Relaxed structures from a DFT study of interstitial O near the interface of amorphous HfO2 on amorphous InGa3Zn2O8

They can include metastable forms and reference structures, such as a clean host or a free molecule. Learned potentials proposed many of the starting structures, and made any amorphous part.

A periodic cell (Ga30Hf40In10O161Zn20, charge -1, net moment 1 μB), relaxed in r2SCAN:
261
Lattice="11 0 0 0 11 0 0 0 25.96" pbc="T T T"
O 6.272 8.4 0.006
Ga 0.885 4.861 0.174
O 0.661 1.36 0.404
Ga 1.823 9.417 0.596
O 4.528 5.755 0.731
O 4.291 10.998 0.674
O 10.318 5.869 0.938
O 0.429 8.206 0.893
O 3.44 8.473 0.915
Zn 4.812 1.89 1.006
In 9.777 2.457 1.105
O 7.722 9.977 1.289
O 1.853 5.555 1.649
Zn 7.322 0.863 1.688
O 7.203 5.851 1.695
Zn 7.08 7.984 1.779
In 9.816 9.79 1.794
O 1.14 10.448 2.007
O 6.29 2.629 2.12
Zn 5.75 4.569 2.068
Ga 4.512 9.798 2.115
Ga 1.455 1.334 2.163
O 3.203 2.053 2.19
Ga 0.54 6.817 2.27
O 9 7.768 2.33
O 9.379 0.855 2.446
O 0.626 3.058 2.393
Ga 8.911 5.639 2.544
In 3.5 6.78 2.478
O 8.962 3.743 2.591
Zn 2.663 3.875 2.673
O 5.256 8.104 2.843
O 5.789 0.09 2.968
O 1.752 7.899 3.138
O 4.287 4.892 3.345
O 3.394 10.179 3.546
Zn 7.587 2.873 3.637
O 10.626 5.828 3.553
Zn 4.067 1.025 3.751
Ga 1.533 9.701 3.792
Ga 0.186 4.097 3.893
O 10.361 9.63 3.901
O 1.246 0.841 4.194
O 8.207 6.064 4.295
In 10.124 0.81 4.457
O 1.94 4.301 4.534
In 9.072 7.978 4.484
Ga 6.772 10.698 4.452
O 7.128 8.93 4.643
Ga 5.486 7.919 4.706
O 3.519 6.879 4.81
O 8.032 1.037 4.912
O 10.355 2.957 5.083
O 6.663 3.611 5.097
Ga 3.547 5.025 5.139
O 3.789 2.196 5.186
Ga 7.26 5.235 5.587
O 1.585 9.261 5.623
O 5.933 6.478 5.711
O 5.909 0.24 5.979
In 2.01 1.687 6.067
Ga 2.775 7.987 6.064
Zn 5.172 2.975 6.215
O 4.57 8.697 6.292
O 10.321 0.058 6.43
O 9.622 7.926 6.461
Zn 10.992 9.22 6.722
Ga 7.495 1.098 6.777
Ga 10.435 3.515 6.839
O 4.131 4.581 6.849
Ga 4.737 10.375 7.086
O 10.459 5.288 7.239
O 3.112 0.162 7.267
O 1.306 3.453 7.254
O 7.883 5.219 7.338
Zn 5.62 7.223 7.426
O 6.358 2.316 7.588
O 9.16 2.387 7.619
O 2.053 7.232 7.563
Ga 9.115 6.636 7.674
O 0.785 1.075 7.799
Zn 1.272 5.449 7.82
O 8.252 10.867 7.969
Ga 9.967 0.676 8.276
O 7.349 7.677 8.266
O 0.34 9.694 8.644
O 5.72 10.376 8.62
In 7.678 3.612 8.716
Ga 2.056 10.521 8.676
Ga 4.171 4.656 8.825
O 4.51 6.693 8.9
Ga 7.403 9.435 8.914
Zn 1.665 2.541 8.966
O 3.736 2.822 9.106
Zn 5.464 1.495 9.172
O 10.056 6.948 9.288
Ga 2.737 7.408 9.343
O 3.316 9.229 9.352
O 2.391 5.426 9.536
O 5.965 4.618 9.611
Ga 10.67 8.639 10.021
O 1.998 0.708 10.075
O 9.893 1.021 10.145
O 7.149 2.049 10.119
In 6.287 6.655 10.185
O 8.892 9.357 10.205
O 8.826 4.164 10.489
O 6.343 8.841 10.518
O 1.312 7.787 10.593
Ga 4.707 9.854 10.552
O 1.082 3.132 10.711
Ga 9.507 5.887 10.717
O 4.845 0.669 10.787
Ga 8.262 0.896 11.031
Zn 0.492 0.402 11.173
In 3.336 1.998 11.166
Ga 1.804 4.811 11.307
O 8.076 6.839 11.272
Zn 7.211 3.459 11.586
O 3.498 4.032 11.649
O 10.96 5.31 11.682
Ga 7.877 8.798 11.719
O 5.062 6.658 11.88
O 0.078 9.578 11.871
In 10.266 3.095 11.984
O 4.285 9.281 12.262
O 7.614 10.683 12.252
O 8.344 2.079 12.528
Ga 4.696 5.041 12.514
Ga 1.135 8.028 12.476
O 2.087 6.327 12.819
O 0.019 1.275 12.871
O 2.889 1.008 12.953
O 6.175 4.072 12.995
Zn 5.582 8.101 13.128
O 1.291 3.733 13.325
O 10.55 7.395 13.387
O 7.491 8.277 13.424
Zn 10.359 10.379 13.473
Zn 3.412 10.227 13.588
O 9.707 4.166 13.798
Hf 0.234 5.51 13.844
Hf 7.413 0.804 14.085
Hf 1.608 1.985 14.088
O 2.064 8.607 14.081
O 4.255 5.23 14.364
Zn 8.89 7.478 14.491
O 5.74 2.008 14.736
Hf 3.15 6.914 14.688
O 8.899 10.658 14.742
O 4.882 7.954 14.947
Hf 5.666 3.993 15.054
O 0.462 10.694 15.08
O 8.501 2.126 15.343
O 6.095 10.598 15.262
O 1.641 5.658 15.351
O 3.095 2.496 15.506
O 3.258 10.594 15.493
O 7.277 5.036 15.587
O 10.055 5.94 15.603
O 0.496 2.092 15.794
Hf 9.092 4.096 15.779
Hf 9.95 0.824 16.101
Hf 4.599 0.954 16.11
Hf 1.564 9.431 16.143
O 7.954 7.857 16.15
Hf 6.162 8.837 16.382
O 2.693 7.641 16.606
O 10.984 8.088 16.723
O 10.946 4.08 17.024
O 5.389 3.95 17.058
Hf 0.66 6.178 17.053
Hf 1.846 2.968 17.156
O 5.474 7.175 17.537
O 10.083 10.368 17.516
O 5.956 1.201 17.608
O 8.434 4.265 17.716
Hf 9.125 8.475 17.738
Hf 6.834 5.609 17.798
O 3.496 1.84 17.89
O 9.533 1.821 17.885
O 4.925 9.711 17.875
O 7.471 9.67 17.887
O 2.149 10.079 17.895
O 2.168 4.813 18.008
Hf 3.683 8.074 18.418
O 1.053 1.779 18.599
O 8.228 6.831 18.687
Hf 5.278 2.824 18.803
Hf 10.055 3.636 18.882
O 10.75 5.75 18.896
O 1.661 7.513 19.002
Hf 6.408 10.92 19.19
Hf 10.076 0.413 19.253
Hf 2.677 0.478 19.318
O 6.086 4.752 19.434
O 10.13 8.417 19.547
O 3.842 6.436 19.654
O 6.923 2.088 19.793
Hf 1.784 5.617 19.909
O 4.635 0.921 19.988
O 3.277 9.413 20.088
O 8.356 10.794 20.101
O 0.775 10.774 20.19
O 0.73 3.9 20.328
O 8.868 4.518 20.272
O 4.18 3.432 20.429
Hf 9.46 6.495 20.44
O 9.856 2.076 20.462
Hf 0.962 8.758 20.507
O 6.133 9.731 20.905
O 2.373 1.582 21.145
Hf 4.747 5.318 21.166
Hf 7.615 3.252 21.273
O 0.405 6.78 21.274
O 8.05 7.678 21.317
Hf 0.569 2.28 21.513
O 2.665 5.59 21.738
Hf 8.087 9.625 21.79
Hf 4.376 9.045 21.862
O 10.254 9.451 21.93
Hf 4.22 2.003 21.997
O 6.644 4.902 21.981
O 5.286 7.174 22.006
O 2.285 8.44 22.141
O 6.235 2.14 22.505
O 9.135 5.726 22.499
O 4.254 10.961 22.529
O 8.718 2.794 22.921
O 4.25 3.97 22.9
Hf 7.229 6.68 22.948
O 0.504 3.461 23.118
Hf 1.641 6.764 23.067
O 0.425 0.931 23.235
O 7.134 8.729 23.453
O 8.651 10.761 23.463
Hf 10.647 10.151 23.723
Hf 9.693 4.349 23.831
O 3.187 1.715 24.018
O 0.365 8.222 23.987
O 4.259 8.924 24.02
Hf 7.122 2.222 24.404
O 3.103 6.355 24.405
O 0.311 5.798 24.495
O 5.793 5.975 24.461
Hf 3.94 10.864 24.567
O 6.089 0.329 24.711
Hf 1.29 2.162 24.67
Hf 4.156 4.484 24.782
O 8.447 6.717 24.752
O 8.034 3.992 24.993
O 1.938 10.335 24.982
Hf 7.491 9.938 25.123
O 5.442 3.016 25.409
Hf 10.201 7.369 25.392
Hf 4.619 7.461 25.369
O 10.685 3.509 25.519
O 2.341 3.823 25.47
O 9.59 9.436 25.465
Zn 7.227 5.531 25.792
O 8.248 1.349 25.879

A periodic cell (Ga30Hf40In10O161Zn20, charge -1, net moment 1 μB), relaxed in r2SCAN:
261
Lattice="11 0 0 0 11 0 0 0 25.96" pbc="T T T"
O 6.263 8.38 0.005
Ga 0.862 4.838 0.173
O 0.641 1.334 0.403
Ga 1.809 9.382 0.585
O 4.518 5.735 0.718
O 4.279 10.976 0.666
O 10.293 5.839 0.943
O 0.425 8.162 0.888
O 3.433 8.45 0.905
Zn 4.799 1.866 1.009
In 9.761 2.435 1.127
O 7.709 9.956 1.289
O 1.838 5.53 1.636
Zn 7.314 0.837 1.704
O 7.189 5.815 1.693
Zn 7.064 7.956 1.776
In 9.803 9.764 1.796
O 1.117 10.406 1.991
O 6.276 2.602 2.128
Zn 5.744 4.537 2.073
Ga 4.505 9.772 2.104
Ga 1.423 1.301 2.171
O 3.177 2.027 2.177
Ga 0.524 6.781 2.274
O 8.974 7.741 2.328
O 0.601 3.037 2.385
O 9.37 0.822 2.464
Ga 8.889 5.611 2.55
In 3.491 6.757 2.459
O 8.953 3.711 2.646
Zn 2.646 3.854 2.639
O 5.249 8.079 2.846
O 5.768 0.06 2.963
O 1.748 7.857 3.13
O 4.278 4.88 3.333
O 3.379 10.14 3.529
O 10.598 5.804 3.561
Zn 4.026 0.989 3.739
Zn 7.554 2.824 3.667
Ga 1.523 9.662 3.777
Ga 0.161 4.069 3.89
O 10.343 9.575 3.896
O 1.217 0.793 4.153
O 8.167 6.05 4.292
In 10.082 0.726 4.497
O 1.927 4.316 4.472
In 9.045 7.952 4.489
Ga 6.73 10.684 4.469
Ga 5.451 7.907 4.715
O 7.102 8.919 4.687
O 3.515 6.869 4.827
O 7.975 1.039 4.896
O 10.463 2.894 5.128
O 6.608 3.608 5.103
Ga 3.517 5.011 5.113
O 3.714 2.136 5.182
Ga 7.219 5.229 5.587
O 1.577 9.22 5.601
O 5.909 6.482 5.745
O 5.829 0.268 5.962
In 1.899 1.68 6.035
Ga 2.756 7.964 6.083
Zn 5.106 2.918 6.183
O 4.53 8.723 6.306
O 10.402 0.061 6.428
O 9.741 7.782 6.428
Zn 10.969 9.242 6.681
Ga 7.434 1.126 6.79
O 4.142 4.586 6.839
Ga 10.335 3.309 6.91
Ga 4.649 10.428 7.077
O 2.061 3.683 7.208
O 2.956 0.155 7.304
O 7.941 5.199 7.305
O 10.537 5.027 7.437
Zn 5.612 7.299 7.433
O 8.886 2.318 7.513
O 6.238 2.312 7.605
O 2.042 7.241 7.611
O 0.473 1.974 7.697
Ga 9.22 6.529 7.652
Zn 1.348 5.43 7.835
O 8.206 10.837 7.929
Ga 9.966 0.666 8.165
O 7.335 7.68 8.274
O 0.357 9.843 8.632
O 5.648 10.39 8.607
In 7.614 3.609 8.703
Ga 2.147 10.413 8.81
Ga 4.205 4.671 8.889
O 4.523 6.681 8.893
Ga 7.384 9.45 8.885
Zn 1.791 2.663 8.984
Zn 5.444 1.481 9.212
O 3.827 2.848 9.217
O 10.098 6.964 9.248
Ga 2.753 7.364 9.393
O 3.368 9.171 9.438
O 5.998 4.654 9.644
O 2.438 5.439 9.628
O 1.98 0.758 10.008
O 9.882 1.041 10.044
Ga 10.673 8.695 9.984
O 7.131 2.062 10.127
In 6.337 6.695 10.162
O 8.912 9.37 10.175
O 8.841 4.18 10.447
O 6.379 8.88 10.517
O 1.292 7.838 10.578
Ga 4.752 9.857 10.612
Ga 9.54 5.9 10.681
O 4.837 0.664 10.843
O 1.146 3.145 10.754
Ga 8.287 0.92 10.996
Zn 0.462 0.465 11.11
In 3.322 1.995 11.213
O 8.125 6.868 11.253
Ga 1.844 4.811 11.401
Zn 7.234 3.484 11.575
O 3.537 4.022 11.735
O 10.964 5.323 11.685
Ga 7.923 8.822 11.709
O 5.101 6.681 11.858
O 0.089 9.63 11.858
In 10.269 3.144 11.973
O 7.658 10.705 12.232
O 4.318 9.276 12.307
O 8.365 2.1 12.502
Ga 4.755 5.069 12.514
Ga 1.121 8.067 12.47
O 0.012 1.313 12.828
O 2.089 6.357 12.813
O 2.856 0.987 12.976
O 6.244 4.125 13.007
Zn 5.623 8.094 13.147
O 1.292 3.765 13.336
O 10.556 7.427 13.388
O 7.522 8.296 13.409
Zn 10.375 10.435 13.455
Zn 3.423 10.228 13.613
O 9.707 4.192 13.804
Hf 0.225 5.541 13.852
Hf 7.417 0.822 14.068
Hf 1.574 1.995 14.088
O 2.061 8.626 14.082
O 4.285 5.261 14.365
Zn 8.899 7.502 14.498
O 5.729 2.03 14.709
Hf 3.155 6.934 14.687
O 8.914 10.685 14.726
Hf 5.698 4.019 15.046
O 4.889 7.972 14.953
O 0.494 10.759 15.068
O 8.483 2.146 15.336
O 6.111 10.62 15.261
O 1.643 5.683 15.351
O 3.058 2.484 15.506
O 3.286 10.586 15.52
O 7.295 5.065 15.603
O 10.057 5.963 15.611
O 0.444 2.154 15.776
Hf 9.108 4.109 15.788
Hf 9.94 0.846 16.1
Hf 4.598 0.985 16.098
O 7.95 7.887 16.146
Hf 1.56 9.454 16.142
Hf 6.158 8.859 16.393
O 2.693 7.662 16.603
O 10.986 8.109 16.716
O 5.394 3.943 17.044
O 10.945 4.108 17.038
Hf 0.67 6.202 17.062
Hf 1.831 2.982 17.154
O 5.472 7.178 17.535
O 10.091 10.381 17.504
O 5.942 1.201 17.607
O 8.431 4.269 17.72
Hf 9.124 8.488 17.735
Hf 6.834 5.617 17.798
O 9.517 1.83 17.885
O 3.488 1.86 17.892
O 4.933 9.704 17.909
O 7.477 9.688 17.892
O 2.143 10.089 17.896
O 2.172 4.823 18.008
Hf 3.681 8.075 18.42
O 1.039 1.781 18.58
O 8.228 6.84 18.68
Hf 5.27 2.83 18.8
Hf 10.048 3.643 18.887
O 10.746 5.758 18.901
O 1.652 7.512 18.993
Hf 6.398 10.924 19.199
Hf 10.064 0.416 19.25
Hf 2.667 0.488 19.315
O 6.07 4.759 19.425
O 10.126 8.428 19.544
O 3.834 6.444 19.662
O 6.913 2.088 19.791
Hf 1.775 5.617 19.912
O 4.624 0.921 19.989
O 3.256 9.413 20.092
O 8.351 10.797 20.111
O 0.764 10.78 20.187
O 0.723 3.897 20.327
O 8.855 4.521 20.271
O 4.175 3.43 20.43
Hf 9.455 6.497 20.439
O 9.847 2.079 20.461
Hf 0.96 8.763 20.507
O 6.127 9.732 20.913
O 2.361 1.587 21.141
Hf 4.738 5.314 21.168
Hf 7.61 3.244 21.277
O 0.398 6.782 21.271
O 8.044 7.675 21.315
Hf 0.556 2.279 21.52
O 2.655 5.584 21.739
Hf 8.083 9.621 21.795
Hf 4.365 9.039 21.86
O 10.252 9.447 21.934
Hf 4.209 1.999 21.997
O 6.636 4.894 21.976
O 5.281 7.171 22.005
O 2.274 8.432 22.145
O 6.226 2.133 22.504
O 9.129 5.717 22.495
O 4.238 10.955 22.526
O 8.71 2.784 22.922
O 4.239 3.961 22.901
Hf 7.223 6.67 22.945
O 0.487 3.454 23.124
Hf 1.626 6.755 23.069
O 0.416 0.92 23.233
O 7.139 8.714 23.46
O 8.646 10.753 23.473
Hf 10.644 10.138 23.732
Hf 9.674 4.342 23.84
O 3.169 1.702 24.02
O 0.347 8.202 23.988
O 4.253 8.914 24.013
Hf 7.11 2.203 24.407
O 3.089 6.341 24.401
O 0.297 5.781 24.499
O 5.781 5.959 24.451
Hf 3.924 10.852 24.564
O 6.076 0.312 24.706
Hf 1.27 2.147 24.676
Hf 4.139 4.466 24.786
O 8.437 6.681 24.75
O 8.015 3.972 24.996
O 1.92 10.307 24.973
Hf 7.481 9.926 25.129
O 5.426 2.997 25.411
Hf 10.185 7.348 25.397
Hf 4.611 7.445 25.355
O 10.661 3.485 25.525
O 2.324 3.806 25.47
O 9.581 9.414 25.471
Zn 7.202 5.51 25.789
O 8.232 1.332 25.89

A periodic cell (Ga30Hf40In10O161Zn20, charge -2), relaxed in r2SCAN:
261
Lattice="11 0 0 0 11 0 0 0 25.96" pbc="T T T"
O 6.2 8.433 0.027
Ga 0.83 4.884 0.172
O 0.619 1.358 0.421
Ga 1.746 9.455 0.618
O 4.093 0.031 0.654
O 4.464 5.757 0.735
O 10.262 5.9 0.928
O 0.356 8.239 0.935
O 3.346 8.487 0.94
Zn 4.761 1.852 1.107
In 9.73 2.47 1.151
O 7.771 9.956 1.234
Zn 7.306 0.846 1.646
O 1.784 5.591 1.642
O 7.145 5.876 1.713
Zn 7.021 8.033 1.804
In 9.786 9.808 1.869
O 6.264 2.637 2.132
Zn 5.715 4.563 2.116
Ga 4.395 9.821 2.105
O 1.024 10.465 2.057
Ga 1.382 1.332 2.193
O 3.122 2.046 2.272
Ga 0.475 6.836 2.303
O 0.542 3.03 2.417
O 8.937 7.808 2.4
O 9.295 0.887 2.529
O 8.926 3.777 2.637
Ga 8.835 5.688 2.592
In 3.423 6.757 2.563
O 5.768 0.034 2.714
Zn 2.549 3.891 2.666
O 5.153 8.095 2.85
O 1.671 7.917 3.216
O 4.208 4.847 3.316
O 10.538 5.837 3.541
O 3.275 10.239 3.523
Zn 7.553 2.85 3.667
Zn 3.924 1.082 3.905
Ga 0.044 4.091 3.894
Ga 1.439 9.736 3.864
O 10.276 9.68 4.009
O 8.144 6.115 4.329
Ga 6.581 10.777 4.338
O 1.119 0.833 4.351
O 1.786 4.417 4.466
In 9.965 0.806 4.617
In 8.925 8.054 4.556
O 6.99 9.022 4.608
Ga 5.403 7.909 4.705
O 3.487 6.76 4.853
O 7.829 0.993 4.978
O 6.549 3.709 5.002
O 10.226 2.972 5.131
Ga 3.486 4.782 5.148
O 3.611 2.576 5.17
O 5.22 0.475 5.352
Ga 7.203 5.259 5.621
O 1.496 9.294 5.699
O 6.005 6.609 5.801
Ga 2.676 7.938 6.011
In 1.992 1.734 6.158
Zn 5.279 2.792 6.154
O 4.446 8.708 6.223
O 9.497 8.073 6.534
O 9.633 0.124 6.677
Ga 10.451 3.671 6.828
O 4.263 4.549 6.838
Zn 10.854 9.408 6.766
Ga 4.76 10.443 6.785
Ga 7.709 0.649 6.984
O 10.559 5.475 6.988
O 1.317 3.547 7.232
O 3.256 0.278 7.346
O 8.013 5.135 7.285
Zn 5.637 7.426 7.448
O 6.489 10.2 7.45
O 6.554 2.094 7.475
Ga 9.169 6.628 7.644
O 2.086 7.258 7.59
Zn 1.272 5.524 7.842
O 0.925 1.088 7.939
O 9.435 2.612 7.923
O 7.449 7.571 8.328
Ga 10.119 0.9 8.454
O 0.455 9.677 8.639
In 7.726 3.598 8.72
Ga 4.221 4.701 8.732
Ga 2.15 10.58 8.706
O 8.294 0.174 8.845
Zn 1.704 2.662 8.947
O 4.571 6.738 8.888
Ga 7.609 9.369 8.889
Zn 5.483 1.72 9.062
O 3.781 2.846 9.069
O 10.191 6.824 9.261
Ga 2.834 7.433 9.314
O 3.497 9.238 9.262
O 6 4.645 9.474
O 2.456 5.424 9.52
Ga 10.814 8.549 9.964
In 6.37 6.637 10.121
O 7.071 2.216 10.212
O 9.065 9.16 10.216
O 2.168 0.487 10.286
O 6.388 8.951 10.33
O 10.056 1.206 10.38
O 4.934 0.588 10.461
O 8.866 4.162 10.552
O 1.452 7.817 10.594
Ga 4.7 9.804 10.615
O 1.248 3.077 10.747
Ga 9.569 5.864 10.738
Ga 8.223 0.883 10.824
In 3.44 1.959 11.092
Zn 0.604 0.334 11.274
Ga 1.916 4.793 11.311
O 8.112 6.814 11.27
O 3.624 4.019 11.614
Zn 7.343 3.493 11.72
O 0.054 5.262 11.658
Ga 7.951 8.793 11.679
In 10.342 2.966 11.921
O 5.181 6.665 11.85
O 0.152 9.536 11.926
O 7.664 10.668 12.126
O 4.404 9.299 12.326
O 8.395 2 12.519
Ga 4.798 5.046 12.494
Ga 1.191 8.014 12.491
O 2.152 6.334 12.807
O 3.175 1.088 12.976
O 0.221 1.26 12.994
O 6.205 4.038 13.078
Zn 5.679 8.053 13.161
O 1.443 3.767 13.33
O 10.603 7.343 13.373
O 7.571 8.299 13.392
Zn 10.412 10.356 13.48
Zn 3.461 10.233 13.622
O 9.779 4.089 13.756
Hf 0.274 5.452 13.809
Hf 7.501 0.802 14.004
Hf 1.837 2.044 14.073
O 2.137 8.607 14.085
O 4.263 5.236 14.316
Zn 8.967 7.506 14.475
Hf 3.179 6.897 14.687
O 8.927 10.649 14.709
O 5.852 1.944 14.761
O 4.928 7.915 14.947
Hf 5.519 3.893 15.106
O 0.395 10.502 15.146
O 8.612 2.094 15.315
O 1.66 5.656 15.336
O 6.114 10.531 15.258
O 3.342 2.632 15.508
O 3.206 10.67 15.493
O 7.188 4.943 15.61
O 10.05 5.893 15.565
Hf 9.032 4.086 15.721
O 0.748 1.925 15.798
Hf 10.04 0.794 16.078
Hf 4.705 0.866 16.123
O 8.002 7.848 16.122
Hf 1.603 9.371 16.172
Hf 6.195 8.791 16.39
O 2.755 7.619 16.617
O 0.006 8.02 16.754
O 10.959 3.99 16.957
Hf 0.629 6.09 17.021
O 5.376 3.938 17.134
Hf 1.928 2.93 17.168
O 10.044 10.334 17.517
O 6.02 1.177 17.632
O 5.508 7.144 17.566
O 8.462 4.229 17.696
Hf 9.141 8.43 17.744
Hf 6.826 5.535 17.817
O 4.917 9.71 17.823
O 3.533 1.767 17.877
O 9.6 1.78 17.869
O 7.462 9.593 17.928
O 2.156 10.041 17.921
O 2.157 4.79 17.996
Hf 3.705 8.046 18.436
O 1.111 1.785 18.622
O 8.234 6.78 18.684
Hf 5.29 2.772 18.846
Hf 10.085 3.595 18.857
O 10.754 5.707 18.877
O 1.689 7.501 19.035
Hf 6.425 10.882 19.209
Hf 10.081 0.374 19.255
Hf 2.692 0.45 19.328
O 6.138 4.675 19.489
O 3.856 6.37 19.638
O 10.128 8.377 19.557
O 6.939 2.042 19.83
Hf 1.786 5.6 19.905
O 4.646 0.899 19.993
O 3.323 9.389 20.097
O 8.365 10.761 20.103
O 0.783 10.737 20.179
O 0.739 3.885 20.333
O 8.892 4.473 20.269
O 9.884 2.041 20.447
O 4.17 3.406 20.448
Hf 9.446 6.457 20.442
Hf 0.953 8.729 20.516
O 6.134 9.71 20.914
O 2.369 1.546 21.157
Hf 4.725 5.294 21.197
Hf 7.591 3.265 21.28
O 0.389 6.744 21.272
O 8.048 7.651 21.328
Hf 0.57 2.27 21.52
O 2.656 5.581 21.738
Hf 8.09 9.604 21.796
Hf 4.375 9.036 21.888
O 10.255 9.431 21.935
Hf 4.196 1.998 22.034
O 6.618 4.895 22.018
O 5.264 7.16 22.004
O 2.274 8.419 22.136
O 6.207 2.142 22.527
O 9.104 5.707 22.51
O 4.257 10.957 22.544
O 8.69 2.787 22.919
O 4.221 3.966 22.932
Hf 7.198 6.674 22.966
O 0.479 3.459 23.126
Hf 1.617 6.747 23.074
O 0.39 0.94 23.24
O 7.078 8.728 23.439
O 8.628 10.747 23.45
Hf 10.653 10.138 23.733
Hf 9.661 4.329 23.835
O 3.132 1.705 24.011
O 0.369 8.206 23.992
O 4.199 8.915 24.041
Hf 7.061 2.234 24.433
O 3.065 6.349 24.413
O 0.269 5.792 24.488
O 5.754 5.995 24.484
Hf 3.877 10.854 24.578
Hf 1.244 2.164 24.689
O 6.05 0.321 24.765
Hf 4.123 4.486 24.828
O 8.402 6.759 24.761
O 7.975 4.019 24.976
O 1.838 10.329 24.969
Hf 7.472 9.921 25.104
O 5.387 3.001 25.443
Hf 10.171 7.382 25.393
Hf 4.557 7.459 25.42
O 9.577 9.428 25.417
O 10.637 3.511 25.541
O 2.296 3.824 25.493
Zn 7.198 5.556 25.812
O 8.234 1.387 25.885
